First-principles data

We ran r2SCAN+U on the (110) surface of β-Ni2As2O7 (C2/m) (ending in 2 O over Ni) and found that its μ_loc (topmost Ni atoms) is 1.68 μ_B.
When Ca6MnN5(10-12) surface (P6_3/mcm, hexagonal) (outermost layer Ca, subsurface N) is calculated with r²SCAN, the μ_loc (topmost Mn atoms) is 1.65 μ_B.
When the (10-1) surface of GdP5 (P21/m) (ending in P over GdP2) is calculated with r²SCAN, the μ_loc (topmost Gd atoms) is 7.02 μ_B.
We ran r²SCAN on o-MoRuP(210) surface (outermost layer P, subsurface Mo) and found that its μ_loc (topmost Mo atoms) is 0.82 μ_B.